According to DFT (PBEsol), Co2Ni9As in P4/mmm (-2.4% biaxial strain in the (001) plane, other dimensions held) (remark: doubtful) has a ΔE vs. the undeformed cell of 20.59 meV atom⁻¹. According to rev-vdW-DF2, LaCuGeI in R3̄m, no. 166 has an enthalpy of formation of -0.88 eV per atom. According to DFT (PBEsol), LiAuH2S2 in Pm has an electron effective mass m* of 0.24 mₑ. According to AM05, Y₃Ni₂Ag₃ in P6̄2m, no. 189 has a calculated band gap of 0.00 eV. According to M06-2X, In₂AlGa₃Se₆ in P1, no. 1 (Cm atomic arrangement) has a calculated band gap of 3.92 eV. At the DFT-LDA level, WTa₃Se₈ in P6̄m2, no. 187 shows a density of electronic states g(E) within roughly 0.4 eV on either side of the Fermi level of 0.530 states/eV per atom. At the r2SCAN meta-GGA level, La4SbS7 in P-4m2 shows a density of electronic states g(E) within roughly 0.4 eV on either side of the Fermi level of 0.203 states/eV per atom. At the vdW-DF-cx level, Y₂FeMoCSi₂ in Cm, no. 8 shows a calculated band gap of 0.00 eV. At the DFT (PBEsol) level, AgCu3 in C2/m (+2.4% biaxial strain in the (001) plane) shows a volume per atom of 13.0 Å³ per atom. According to DFT (PBEsol), Sc₅SiSeS₃ in Cm, no. 8 (ε_biax = -3.6% in the (010) plane, all other strains zero) has a density of electronic states g(E) within roughly 0.2 eV on either side of the Fermi level of 0.381 states/eV per atom, a ΔE vs. the undeformed cell of 43.42 meV atom⁻¹ and a mean in-plane stress (negative in compression) of -11.90 GPa. According to HSE12, purple plague (AuAl2) in Fm-3m has a density of electronic states g(E) within roughly 0.2 eV on either side of the Fermi level of 0.246 states/eV per atom and an average Fermi velocity of 13.52 10⁵ m/s. At the r2SCAN meta-GGA level, MnCo₃Ga₂ in P3̄m1, no. 164 (under an applied pressure of 3 GPa) shows a relative change in volume ΔV/V0 of -1.568 %.